Simulation summary

We ran DFT (PBEsol) on AgIr (space group No. 123) and found that its volume per atom is 15 A^3/atom.